Simulation summary

## reaction MoCl₄* + SiCl₃* → MoCl₃* + SiCl₄* on the Si-terminated tetragonal MoSi₂(112) surface
r2SCAN+rVV10//rev-vdW-DF2 results
remark: the same calculation in rev-vdW-DF2 missed its lab check; the surface itself rearranges; only an estimate, as no saddle converged
activation energy relative to the separately adsorbed reactants: 1.59 eV

## N₂H₄* + F* → NH₂NH* + HF* over Ir(111) at an F precoverage of 11.6 per nm², slab area 1.03 × 10⁻¹⁴ cm² per cell
RPBE//rev-vdW-DF2 results
remark: a lower minimum lies just before the saddle
activation energy relative to the separately adsorbed reactants: 0.70 eV

## reaction MoH2Cp2* + H* → MoH2(Cp)* + CpH* on Mo(321)
r2SCAN+rVV10//rev-vdW-DF2 results
remark: the same calculation in rev-vdW-DF2 missed its lab check; only an estimate, as no saddle converged
activation energy relative to the separately adsorbed reactants: 1.79 eV

## surface reaction RuF₅* + Zn* ⟶ RuF₄* + ZnF* on the Ru(0001) slab
r2SCAN+rVV10//rev-vdW-DF2 results
remark: the same calculation in rev-vdW-DF2 missed its lab check; the saddle is only one stage's, and another may be higher; DFT didn't follow the whole path
activation energy relative to the separately adsorbed reactants: 0.06 eV

## reaction Mo((CH3)3CNH)((CH3)3CN)(NH)* + H* → Mo((CH3)3CN)(NH)* + (CH3)3CNH2* on Mo/N-terminated β-Mo2N(001)
RPBE//rev-vdW-DF2 results
activation energy relative to the separately adsorbed reactants: 1.88 eV

## the reaction Rh(CH2CHCH2)2* + O* → Rh(CH2CHCH2)(CH2CHCH)* + OH* on Rh(111)
rev-vdW-DF2 results
remark: this method missed its lab check
activation energy relative to the separately adsorbed reactants: 1.46 eV

## elementary step TaI₅(ads) + Si(ads) → TaI₄(ads) + SiI(ads) on the Si-terminated (101̄2) surface of TaSi₂
RPBE//rev-vdW-DF2 results
remark: a lower path, on which other bonds change too, may exist; the barrier may be far too high, as the path may not begin at the reactant's lowest pose
activation energy relative to the separately adsorbed reactants: 0.90 eV

## Langmuir–Hinshelwood step Al(N(CH₃)₂)2* + TiBr₄* → Al(N(CH₃)₂)2Br* + TiBr₃* on the Al-terminated Al₃Ti(110) slab
r2SCAN+rVV10//rev-vdW-DF2 results
remark: the same calculation in rev-vdW-DF2 missed its lab check; may include the slab's own magnetism; the program warned about an electronic state
activation energy relative to the separately adsorbed reactants: 0.45 eV

## the reaction Ta(CH3)3(NH2)Cl2* + H* → Ta(CH3)2(NH2)Cl2* + CH4* on N-terminated ε-TaN(10-11)
rev-vdW-DF2 results
remark: this method missed its lab check; a bond is so stretched that an adsorbate may be little more than its pieces; a pose with a barely broken bond is lower; the barrier may be far too high, as the path may not begin at the reactant's lowest pose; the path may not begin at the reactant's pose
activation energy relative to the separately adsorbed reactants: 1.49 eV

## elementary step AlH₃I* + TaI₄* → TaHI₄* + AlH₂I* on Al-terminated Al₃Ta(110)
RPBE//rev-vdW-DF2 results
activation energy relative to the separately adsorbed reactants: 1.02 eV

## O-assisted acetylacetonate decomposition (acac* + O* → CH₃C(O)CHC(CH₂)O* + OH*) on Cu(111), acac: acetylacetonate
RPBE//rev-vdW-DF2 results
remark: a lower minimum lies just before the saddle
activation energy relative to the separately adsorbed reactants: 0.71 eV

## surface reaction CH₂CHCH* + O* ⟶ CHCHCH* + OH* on the Ni(111) slab
rev-vdW-DF2 results
remark: this method missed its lab check
activation energy relative to the separately adsorbed reactants: 1.20 eV

## surface reaction SiF* + H* → HF* + Si* on the Si-terminated tetragonal WSi₂(112) surface
RPBE//rev-vdW-DF2 results
remark: the surface itself rearranges
activation energy relative to the separately adsorbed reactants: 1.97 eV